Simulation summary

## PbCuV2O8 [C2/m, no. 12]
r2SCAN+U results
shear modulus μ: 39 GPa
Young's modulus: 101 GPa

## LiVF6 [P21, no. 4]
r2SCAN+U+rVV10 results
shear modulus μ: 9 GPa
Young's modulus: 23 GPa

## CaTi4SiN3 [Pmma]
DFT-r2SCAN results
shear modulus μ: 46 GPa
Young's modulus: 121 GPa

## Hf4Ta4GeSi8As3SeS3 [P4mm]
DFT-r2SCAN results
shear modulus μ: 94 GPa
Young's modulus: 232 GPa

## BaTmCuS3 [P21/m, no. 11]
DFT-r2SCAN results
shear modulus μ: 34 GPa
Young's modulus: 86 GPa

## Na2PtAl2 [R-3m, no. 166]
DFT-r2SCAN results
shear modulus μ: 41 GPa
Young's modulus: 100 GPa

## Nb3Ir2B4 [Immm, no. 71]
DFT-r2SCAN results
shear modulus μ: 155 GPa
Young's modulus: 396 GPa

## LaGaTe2 [R-3m]
DFT-r2SCAN results
shear modulus μ: 19 GPa
Young's modulus: 47 GPa

## NbGaAl2 [I-4m2]
DFT-r2SCAN results
shear modulus μ: 110 GPa
Young's modulus: 261 GPa

## Rb2YPd5As2 [Cmcm, no. 63]
DFT-r2SCAN results
shear modulus μ: 14 GPa
Young's modulus: 36 GPa

## Cs2Ir2Pt2GeSiAs2 [C2]
DFT-PBEsol results
shear modulus μ: 38 GPa
Young's modulus: 92 GPa

## CaMgSnTe3 [P3m1, no. 156]
r2SCAN+rVV10 results
shear modulus μ: 26 GPa
Young's modulus: 66 GPa

## Y5TaWO12 [P-1, no. 2]
DFT-r2SCAN results
shear modulus μ: 76 GPa
Young's modulus: 198 GPa

## Co3Ir8Ge4 [P4/mmm, no. 123]
DFT-r2SCAN results
shear modulus μ: 102 GPa
Young's modulus: 269 GPa

## CrMoO4 [C2/m, no. 12]
r2SCAN+U results
shear modulus μ: 66 GPa
Young's modulus: 175 GPa

## Pd2Cd3 [C2/m]
r2SCAN+rVV10 results
shear modulus μ: 31 GPa
Young's modulus: 86 GPa

## Pt3GaGe5 [Imm2, no. 44]
DFT-r2SCAN results
shear modulus μ: 26 GPa
Young's modulus: 74 GPa

## MoFeGe [F-43m, no. 216]
DFT-r2SCAN results
shear modulus μ: 106 GPa
Young's modulus: 275 GPa

## AlP [Pbam, no. 55]
DFT-r2SCAN results
shear modulus μ: 47 GPa
Young's modulus: 120 GPa

## MgBeHfS4 [Pnma, no. 62]
DFT-r2SCAN results
shear modulus μ: 46 GPa
Young's modulus: 118 GPa

## fcc Ir [Fm-3m]
DFT-r2SCAN results
shear modulus μ: 240 GPa
Young's modulus: 594 GPa
lab value: shear modulus 200 GPa, Young's modulus 524 GPa (annealed)

## CoNbO4 [I41md, no. 109]
DFT-r2SCAN results
shear modulus μ: 111 GPa
Young's modulus: 288 GPa

## Zr2AsN2 [P-3m1, no. 164]
DFT-r2SCAN results
shear modulus μ: 49 GPa
Young's modulus: 132 GPa

## Al2AsP [P-4m2, no. 115]
DFT-r2SCAN results
shear modulus μ: 48 GPa
Young's modulus: 121 GPa

## CsPb26Se26Br [Fm-3m]
DFT-r2SCAN results
shear modulus μ: 25 GPa
Young's modulus: 63 GPa

## Ca23SnW7PoO48 [P-1, no. 2]
DFT-r2SCAN results
shear modulus μ: 68 GPa
Young's modulus: 173 GPa

## 15R-SiC [R3m, no. 160]
DFT-r2SCAN results
shear modulus μ: 202 GPa
Young's modulus: 469 GPa
lab value: Young's modulus 442 GPa (15R, single crystal, 298 K, nanoindentation, Lely platelet); SiC (α, P63mc): shear modulus 197 GPa

## ScSi [I41/amd]
DFT-r2SCAN results
shear modulus μ: 74 GPa
Young's modulus: 179 GPa

## Fe22GaB6 [F-43m]
DFT-r2SCAN results
shear modulus μ: 83 GPa
Young's modulus: 216 GPa

## MgSnAs2 [Pna21, no. 33]
r2SCAN+rVV10 results
shear modulus μ: 24 GPa
Young's modulus: 62 GPa

## LiPt2 [P-3m1, no. 164]
r2SCAN+rVV10 results
shear modulus μ: 70 GPa
Young's modulus: 184 GPa

## Ca3ZnMnO6 [R-3c, no. 167]
DFT-r2SCAN results
shear modulus μ: 75 GPa
Young's modulus: 191 GPa